DFT results

- Y4CuTe3 (Cmmm, #65): r2SCAN+rVV10 largest atomic moment 0.04 μB, magnetisation 0.02 T, size of the spin polarisation at Fermi level 16 %
- La3AgSnSe7 (P63), (0001) surface: r2SCAN+rVV10 surface energy 0.75 J/m²
- CaPd2Cu3 (P6/mmm), neutral Ca vacancy, Ca-rich: r²SCAN defect formation energy 3.73 eV
- La16Cu15CdSb32 (I-42m), no spin: r2SCAN+rVV10 volume 24.9 Å³ per atom
- Sr2GaTaO6 (I4/m, #87): the study of doping limits (r2SCAN, against HSE06's band edges) n-type doping limit below the conduction-band bottom 1.50 eV, p-type doping limit above the valence-band top 1.57 eV
- HgBiAs (C2/m, #12): r2SCAN+rVV10 density 10.15 g/cm³, energy above competing phases 54 meV/atom, cohesive energy 2.09 eV/atom, states at Fermi level 0.13 per eV per atom
- Cr4Al13Si4 (F-43m): r²SCAN density 3.50 g/cm³, energy above competing phases 29 meV/atom, cohesive energy 3.90 eV/atom, states at Fermi level 0.18 per eV per atom [lab value: density 3.405 g/cm³ (α-(AlCrSi), cubic)]
- Hf4N3 (R3m, #160), (10-11) surface plane: r²SCAN adsorption energy of H by r2SCAN -1.51 eV
- FeCoP (Pnma, #62), double counting: fixed, kelvin: 600: r2SCAN+DMFT at 600 K with a fixed double counting magnetic ions' share of the states at the poorer edge of the gap by DMFT, taken as 0 if there is no gap or a wide band sets it 0.00 %
- ordered Mg0.75Cd0.25Se (P-43m, #215), K replacing Mg (K_Mg): the study of a defect (r2SCAN+rVV10, against HSE06's band edges, with one trapped carrier's self-interaction removed) defect's formation energy in mid-gap, under the growth that favours it 1.60 eV
- orthorhombic CaZrO3 (Pnma): r2SCAN+rVV10 elongation of the equilibrium shape 1.034, flatness of the equilibrium shape 1.01, share of the equilibrium shape on its main form of face 42 %, mean surface energy of the equilibrium shape 1.55 J/m², formation energy of a 5 nm particle -3.493 eV per atom, sphericity of the equilibrium shape 0.94
- Zr5Sn3N (P63/mcm, #193), (11-22) surface plane: the study of adsorption in HSE06+D4 (starting from r2SCAN's structures) adsorption energy of H by HSE06+D4 -1.33 eV
- ordered GeTe0.875Se0.125 (R3m, #160): the study of doping limits (r2SCAN+rVV10, against HSE06's band edges) n-type doping limit below the conduction-band bottom 0.54 eV, p-type doping limit above the valence-band top -0.48 eV
- HfGe2O6 (P42/mnm): HSE06 calculated least direct gap 4.49 eV
- Cs2K2TeO5 (P42/mnm, #136): r2SCANh calculated least direct gap 3.83 eV, density 4.55 g/cm³, energy above competing phases -41 meV/atom
- W11Al4 (P-1, #2): r²SCAN volume 15.6 Å³ per atom
- Sc8V7WO32 (P1, #1): r²SCAN energy of formation -3.09 eV per atom
- Ba2CuO2Br (R-3m, #166): HSE06 calculated band gap 3.82 eV
- ZrCd7Sn8Sb8As8 (P1, #1): r2SCAN+rVV10 shear modulus 20 GPa, Young's modulus 52 GPa
- Cu7Ag (P4/mmm, #123), (110) surface plane: r²SCAN work function 4.43 eV
- Ca2Pd4Ga3 (Cmce, #64): r²SCAN bulk modulus 101 GPa
- Dy5GeSe4 (I4/m, #87): r2SCAN+rVV10 (remark: 4f moments left out) net moment 0.00 μB per atom
- YIn3S6 (P21/m, #11): a fit to the RPA's screening (on r2SCAN's bands) inverse range of the screening 1.29 Å⁻¹
- ordered Sc0.25Al0.75N (Amm2, #38), Mg replacing Sc (Mg_Sc): the study of a defect in DD-RSH-CAM (with r2SCAN's lattice and size correction) defect's donor level by DD-RSH-CAM, below the conduction-band bottom 4.36 eV, defect's acceptor level by DD-RSH-CAM, above the valence-band top 1.57 eV, defect's deepest level by DD-RSH-CAM, from the nearer band edge 1.57 eV
- Hf2GaGe (P21/m), (10-1) surface: r²SCAN work function 4.68 eV
- CdSb-type ZnAs: r²SCAN energy of formation -0.20 eV per atom
- Cu8Cd3Sn4NbTe8Se8 (Cm, #8): r2SCAN+rVV10 shear modulus 16 GPa, Young's modulus 44 GPa
- HfTa2C2 (Immm), dilute H solute: r²SCAN heat of solution of H on C's site 0.52 eV, heat of solution of H on C's site at saturation 1.37 eV, change of volume by one atom of H on C's site -2.9 Å³
- Bi2W3O10(TeO3)2 (C2/c, #15): r²SCAN electronic permittivity by r2SCAN 5.41
- Cu8Ga7SbO16 (P1, #1), (100) surface plane: r²SCAN surface energy 0.74 J/m²
- Li2InBi (Fm-3m): r2SCAN+rVV10 energy of formation -0.39 eV per atom
- Mn3RuAl4 (Pmma, #51), (100) surface plane: r²SCAN surface energy 1.77 J/m²